First-principles data

With HISS, we obtain for the (11-20) surface plane of K5P2Rb (space group P3m1) (thickness t = 8.5 Å) an ionization potential of 2.25 eV.
With HSE06, we obtain for an isolated sheet of WMoSe$_{2}$Te$_{2}$ an ionization potential of 5.26 eV.
Calculations on the (010) surface of Ge2STe (space group P21/m) (4.0 Å film) with HISS yield an ionization potential of 5.08 eV.
With GGA-PBEsol, we obtain for α-CsReO$_{4}$(001) surface (space group I4$_{1}$/amd) (7.3 Å slab) an ionization potential of 7.37 eV.
Calculations on Hg$_{3}$ZnSe$_{2}$Te$_{2}$(11-20) surface (space group R3m) (4.4 Å slab) with AM05 yield an ionization potential of 5.33 eV.
Calculations on the (110) surface of BeHgS2 (space group I-42d) (3.8 Å film) with r²SCAN yield an ionization potential of 6.66 eV.
With r²SCAN, we obtain for In$_{2}$AlNP$_{2}$(010) surface (space group Imm2) (5.9 Å slab) an ionization potential of 4.46 eV.
Calculations on Ga$_{3}$Al$_{2}$SbN$_{3}$As$_{3}$(10-10) surface (space group P31m) (10.3 Å slab) with HSEsol yield an ionization potential of 5.06 eV.
With r²SCAN, we obtain for CaMgGe(100) surface (space group Pnma) (7.4 Å slab) an ionization potential of 2.02 eV.
Calculations on orthorhombic AgAlO$_{2}$(100) surface (10.7 Å slab) with LDA yield an ionization potential of 5.68 eV.
Calculations on RbAgI$_{2}$(100) surface (space group I-4m2) (9.0 Å slab) with HSE06 yield an ionization potential of 5.99 eV.
With GGA-PBEsol, we obtain for the (010) surface of Sr2Bi2O2Te3 (space group C2/m) (4.2 Å film) an ionization potential of 4.93 eV.
With r²SCAN, we obtain for MgAc$_{2}$O$_{4}$(100) surface (space group I4/mmm) (7.9 Å slab) an ionization potential of 4.19 eV.
With r²SCAN+D3(BJ), we obtain for an isolated sheet of Sc$_{2}$Se$_{3}$ (space group R-3m) (1 monolayer) an ionization potential of 6.66 eV.
With r²SCAN, we obtain for CsTlTe(11-20) surface (space group P3m1) (14.9 Å slab) an ionization potential of 2.97 eV.
With HLE17, we obtain for InGa$_{2}$As$_{2}$Sb(100) surface (space group Imm2) (4.2 Å slab) an ionization potential of 6.21 eV.
Calculations on KNa$_{2}$Sb(110) surface (space group Fm-3m) (13.6 Å slab) with GGA-PBEsol yield an ionization potential of 3.27 eV.
With LDA, we obtain for the (010) surface of Ba2BiSbO6 (space group C2/m) (12.0 Å film) an ionization potential of 5.22 eV.
Calculations on the (100) surface of GeSc2Te4 (space group I-4m2) (14.6 Å film) with GGA-PBEsol yield an ionization potential of 4.79 eV.
With r²SCAN+D3(BJ)-ATM, we obtain for Sr$_{2}$GeAsSb(100) surface (space group P-1) (13.5 Å slab) an ionization potential of 3.62 eV.
Calculations on In$_{2}$GaAsSb$_{2}$(100) surface (space group I-4m2) (6.6 Å slab) with HSE06 yield an ionization potential of 4.91 eV.
Calculations on Ba$_{2}$MgO$_{3}$(001) surface (space group C2/c) (18.7 Å slab) with SG4 yield an ionization potential of 4.02 eV.
Calculations on SrCuO$_{6}$I(11-20) surface (space group P312) (10.3 Å slab) with HSE06 yield an ionization potential of 7.63 eV.
With HSE06, we obtain for Ca$_{2}$RuH$_{6}$(111) surface (space group Fm-3m) (4.1 Å slab) an ionization potential of 4.60 eV.
With HSE06, we obtain for PrAlH$_{6}$(11-20) surface (space group R-3m) (9.4 Å slab) an ionization potential of 6.03 eV.
Calculations on K$_{2}$MgGeS$_{4}$(100) surface (space group C2) (3.5 Å slab) with HISS+SOC yield an ionization potential of 6.54 eV.
Calculations on the (11-20) surface of RbLiTeCl6 (space group P312) (6.6 Å film) with optB88-vdW yield an ionization potential of 6.63 eV.
Calculations on RaAg$_{2}$SnS$_{4}$(010) surface (space group I222) (3.6 Å slab) with HSE06 yield an ionization potential of 6.42 eV.
With HSE06, we obtain for In$_{2}$PAs(010) surface (space group Cm) (8.5 Å slab) an ionization potential of 5.48 eV.
With GGA-PBEsol, we obtain for In$_{2}$NAs(110) surface (space group Pmc2$_{1}$) (16.9 Å slab) an ionization potential of 4.93 eV.
With SCAN+rVV10, we obtain for V$_{\mathrm{Sn}}^{0}$ (next to 3 S and 3 Se) in a sheet of Sn$_{2}$PtS$_{4}$Se$_{2}$ (cell size N$_{atoms}$ = 27) (remark: doubtful) an ionization potential of 6.25 eV.
With r²SCAN, we obtain for Cs$_{2}$SnCl$_{3}$Br(100) surface (space group I4mm) (5.5 Å slab) an ionization potential of 5.02 eV.